Simulation summary

Formula & Space group & Case & Functional & Remark & Result \\
\hline
zinc-blende GaP & F$\bar{4}$3m, no. 216 & point defect H$_{\mathrm{P}}$, charge q = 0, off-site relaxation of H, quasi-interstitial beside the vacant site & r²SCAN + T-matrix & not checked against measurements & lowest resonant phonon-scattering frequency (sharp or broad, from the scattering phase shifts) 2.2 THz \\
Q³ α-cristobalite SiO$_{2}$(101) surface (4.9 SiOH nm⁻²) & - & band of the O-H stretch of OH bonded to Hf and O (one mode per cell) at the reacting site after the step O-HfCl3* + H2O2 → O-HfCl2(OOH)* + HCl (earlier: HfCl4 binds at O-H and loses Cl as HCl), lateral cell size 1.6 nm² & HSE06-D3(BJ) & the product may have lower forms & mean length of the stretching bonds 0.969 Å \\
amorphous In-Ga-Zn oxide (In:Ga:Zn = 10:1:1) & - & Zn atom (bonded to 5 O at 2.02 to 2.27 Å), defect-free, quenched sample 6 & HSE06 on r²SCAN geometries & such values missed their lab check; a learned potential made the glass & quadrupole coupling C_Q of ⁶⁷Zn 16.7 MHz \\
amorphous gallium-zinc oxide (1:2 Ga:Zn) & - & O atom (bonded to 4 Zn at 1.87 to 2.32 Å), defect-free quenched configuration #6 & r²SCAN & such values missed their lab check; a learned potential made the glass & quadrupole coupling C_Q of ¹⁷O 3.86 MHz; field-gradient asymmetry η 0.39 \\
initially bare amorphous HfO$_{2}$, with O replaced by 2 Br at 2.5 per nm² & - & recoil ejection of Hf from the surface, kick along the outward normal to the Hf atom, which has 3 Hf-O and 4 Hf-Br bonds to the surface and lies 1.62 Å below the highest atom, 1.19 nm² cell at 0 K, one trajectory after a recoil of 12.24 eV, the departing fragment being the kicked atoms with any ligands that hung on them, less any that have broken away & r²SCAN molecular dynamics & may be off, as the trajectory didn't conserve energy well; a learned potential made the glass & kinetic energy of the departing fragment along the normal (at 335.92 fs) 0.17 eV; kinetic energy of the departing fragment along the normal (at 434.92 fs) 0.27 eV; kinetic energy of the departing fragment along the normal (at 710.91 fs) 0.29 eV; kinetic energy of the departing fragment along the normal (at 848.9 fs) 0.16 eV \\
aqueous-phase B–O hydrolysis of the borosilicate glass model B(OH)$_{2}$–OSi(OH)$_{3}$ with H$_{3}$O⁺ as the acid & - & with 6 extra explicit water molecules and 1 M etchant, via an associative route & PBE0-D3(BJ)/SMD//B3LYP-D4 & this method missed its lab check; probably too high, as the hydronium must stay beside the bond & Gibbs energy barrier at 25 °C (largest rise from the reactants or any minimum reached first) 51.3 kJ/mol; log10 of the Eyring rate per bond in s⁻¹ (25 °C, 1 mol/L of etchant) 3.8 \\
zb-ZnS(110) with one H$_{2}$S per outermost Zn, 1/3 dissociated into SH + H & - & adsorbed product of the step S-H* + WF6 → S-WF5* + HF, adsorbate coverage of 0.82 per nm² & r²SCAN on r²SCAN+rVV10 geometries & the surface is metastable, as it has a lower form; the product may have lower forms & shift of the vacuum level by the adsorbate (relative to the adsorbate-free surface) 0.95 eV \\
gas-phase adduct of Ta(OH)$_{3}$Cl$_{2}$ with H$_{2}$O preceding protonolysis to Ta(OH)$_{4}$Cl and HCl & - & spin-zero state & PBE0-D3(BJ)//ωB97X-D3(BJ) & not checked against measurements & enthalpy at 298 K relative to the separated reactants -58.1 kJ/mol \\
aqueous cleavage of the Si-O bond of SiF-O at a corner of the prism Si6O9, on the edge between its two triangles, whose other corners bear H (a cluster model of SiO2) by acid hydrolysis with H3O⁺ & - & 1 M etchant, 3 more waters treated explicitly, associative channel, distinct from the lowest-lying path found & LC-ωPBE-D3(BJ)/SMD//B3LYP-D4 & this method missed its lab check; probably too high, as the hydronium must stay beside the bond & Gibbs energy barrier at 25 °C (largest rise from the reactants or any minimum reached first) 108.6 kJ/mol \\
amorphous In-Ga-Zn oxide (In:Ga:Zn = 2:3:1) & - & O atom (bonded to 1 In and 2 Ga; 3.95 Å from the defect) at interstitial H (charge -1; as H on metal; nearest metals In at 1.8 Å, Zn at 1.9 Å, Ga at 2.3 Å, In at 2.6 Å and In at 3.5 Å) & r²SCAN & such values missed their lab check; a learned potential made the glass; usually not the lowest form at this charge; includes a lasting rearrangement of the glass & quadrupole coupling C_Q of ¹⁷O 3.37 MHz; field-gradient asymmetry η 0.72 \\
TaCl$_{5}$ on an initially clean (10$\bar{1}$0) surface of GaN & - & 1.01 intact molecules per nm² & r²SCAN+rVV10 & not checked against measurements; partly dissociated, with a bond stretched by over 18% & adsorption energy (negative if bound) -4.32 eV \\
a-In$_{2}$O$_{3}$ & - & one H2O molecule, at the minimum-energy site of one simulation cell, centre 1.82 Å from the closest atom of the guest-free glass, closest contact H···O = 1.30 Å & PBE0-D3(BJ) on r²SCAN+rVV10 geometries & not checked against measurements; a learned potential made the glass; for the intact gas, which may also react with the glass; a lower site may be missing & solution energy (from the free gas, negative if bound) -0.15 eV \\
InAs (110) surface, otherwise clean & - & reaction H* → H(g) (desorption of a radical) at a surface In atom, with a bare neighbouring As atom, 1.57 nm² surface cell & RPBE//r²SCAN+rVV10 & not checked against measurements & desorption energy 1.22 eV \\
reaction Hf(CpH)Cl2* → HfCl2* + CpH* on Hf/N-terminated HfN(100) & - & - & harmonic transition-state theory on r²SCAN+rVV10//rev-vdW-DF2 & the same calculation in rev-vdW-DF2 missed its lab check on barriers; only an estimate, as no saddle converged & log10 of the forward rate constant in s⁻¹ (200 °C) 2.7; log10 of the forward rate constant in s⁻¹ (300 °C) 4.4; log10 of the forward rate constant in s⁻¹ (400 °C) 5.6; log10 of the backward rate constant in s⁻¹ (300 °C, per site at unit coverages) 7.9 \\
gaseous InCl3(NMe3) & - & name: trichloro(trimethylamine)indium & binary-encounter-Bethe (BEB) theory on Hartree-Fock orbitals with an ωB97M-V threshold & this method missed its lab check & peak total electron-impact ionization cross section 22.1 Å² \\
C-type Y$_{2}$O$_{3}$ & - & Al$_{\mathrm{Y}}$–Va$_{\mathrm{O}}$ pair, charge -2, on the Y site with 6 O at 2.25 to 2.33 Å, atom: Y with 5 O at 2.24 to 2.44 Å, 2.2 Å from the defect & r²SCAN ΔSCF & such values missed their lab check, which had only other elements & core-level Y 3d binding-energy shift (relative to the same site in the perfect crystal) -1.38 eV; core-level Y 3d binding-energy shift (relative to the mean over Y's sites in the perfect crystal) -1.41 eV; initial-state part of the Y 3d shift (relative to the same site in the perfect crystal) -0.58 eV; final-state (screening) part of the Y 3d shift (relative to the same site in the perfect crystal) -0.80 eV \\
aqueous conversion of [Fe(C2H3O2)(OH)(H2O)4] (octahedral, quintet, ligand bound by 1 carboxyl O) to [Fe(C2H3O2)(OH)(H2O)2] (trigonal bipyramidal, quintet, ligand bound by 2 carboxyl O) & - & balanced by liquid water; ligand, in any protonation state: acetate & LC-ωPBE-D3(BJ)/SMD//B3LYP-D4 with no outer waters & not checked against measurements & standard Gibbs energy change at 25 °C -16.1 kJ/mol \\
N on O's site near the interface of amorphous SiO2 on amorphous InGaZnO4 (model 2) & - & 3.5 Å into the amorphous InGaZnO4 from interface 2 & HISS & one site in one model; a metastable level in HSE06; includes a wider rearrangement of the stack; the same calculation in HSE06 missed its lab check & transition level above valence band of amorphous InGaZnO4 (+2/+1) 1.89 eV \\
MoP & P$\bar{6}$m2, no. 187 & one excess W atom, on a Mo site, having kicked out the Mo atom & r²SCAN & - & Bader charge of W 0.92 e; magnetic moment of W 0 μB; relaxation volume 25.5 Å³; shortest W-P distance 2.42 Å; shortest W-Mo distance 2.87 Å \\
gas-phase protolysis Mo(CH2CHCH2)Cp(CO)2 + (CH3)3CNH2 → Mo((CH3)3CNH)Cp(CO)2 + CH3CHCH2 & - & - & r²SCAN-D4//ωB97X-D3(BJ) & the same calculation in ωB97M-V missed its lab check on transition metals' reaction enthalpies & reaction enthalpy at 298 K 37.4 kJ/mol \\
H$_{2}$F$_{3}$⁻-induced splitting of Si(OSiH$_{3}$)$_{3}$-OSiH$_{3}$ (SiO$_{2}$ model cluster) at its Si–O bond under aqueous conditions & - & with 3 extra explicit water molecules and 1 M etchant, via an associative route & ωB97M-V/C-PCM//B3LYP-D4 & this method missed its lab check & Gibbs energy of the product complex relative to the separated reactants (25 °C) 46.3 kJ/mol \\
interstitial-type H defect near the boundary of non-crystalline Al$_{2}$O$_{3}$ on non-crystalline SiO$_{2}$ & - & d = 3.6 Å from interface 1 into a-SiO$_{2}$, bonding: 1 O (q = +1), 1 Si (q = -1), E$_{F}$ = VBM of a-Al$_{2}$O$_{3}$, reference: molecular H$_{2}$ & r²SCAN & one site in one model; its depth differs with its charge; not checked against measurements & formation energy (charge +1) -2.20 eV; formation energy (charge -1) 3.74 eV \\
Ge diffusion along the Σ11 [1$\bar{1}$0] symmetric tilt boundary with a (113) boundary plane in fcc Rh & - & - & RPBE & the same calculation in r2SCAN missed its lab check & activation energy including any defect formation (along [1-10]) 2.21 eV; activation energy including any defect formation (along [33-2]) 2.69 eV; activation energy in the easiest direction minus the bulk's -0.65 eV; activation energy in the easiest direction minus the bulk's, plus the segregation energy -0.93 eV \\
In-Ga-Zn oxide (amorphous, 5:1:6 metal atomic ratio) & - & In atom (bonded to 5 O at 2.03 to 2.25 Å), defect-free quenched configuration #6 & HSE06 on r²SCAN geometries & such values missed their lab check, which had only other elements; a learned potential made the glass & quadrupole coupling C_Q of ¹¹⁵In -218 MHz \\